DFT results

Compound; Symmetry; System; Functional; Remark; Highest Γ-point phonon frequency [cm-1]
CdZnGa4O8; C2/m; -; PBE; without LO-TO splitting; 646
K2Au2GeSe4; Fddd; -; r²SCAN; without LO-TO splitting; 284
Mg4Sb2Se; P4/mmm; -; PET-OMat-S (machine-learned potential); without LO-TO splitting; 284
InAlPSb; R3m; on the lattice of InAlAsSb; PBEsol; without LO-TO splitting; 384
MgZnSe2; R-3m; -; PBEsol; without LO-TO splitting; 272
Sr2PbZrO6; Fm-3m; -; PBEsol; without LO-TO splitting; 798
L10 NiFe; P4/mmm; +1.8% shear strain between [110] and [001]; CHGNet 0.3.0 (machine-learned potential); without LO-TO splitting; 164
BiOBr; Pnma; +0.75% biaxial strain in the (001) plane; r²SCAN; without LO-TO splitting; 500